First-principles data

Crystal & System & Method & Remark & Initial-state O 1s core-level binding energy shift relative to the O average in the defect-free film [eV] & ΔE_B(O 1s, initial state) with respect to the same site in the defect-free cell [eV] \\
\hline
amorphous form of InGaZnO4 & O atom (bonded to 2 In and 2 Zn; 2.63 Å from the defect) at an O vacancy holding one H (charge -1; as H on metal; the missing O was bonded to 3 In and 1 Zn; nearest metals Zn at 1.6 Å, In at 1.9 Å, In at 2.4 Å, In at 2.4 Å and Ga at 3.5 Å) & DFT-r2SCAN & not checked against measurements; a learned potential made the glass; metals trap two of the electrons, and in HSE06 such forms are almost never as stable as charge +1; without the cell's charged background, about 0.2 eV higher per unit of positive charge; with the core hole its sign may differ & 0.44 & 0.14 \\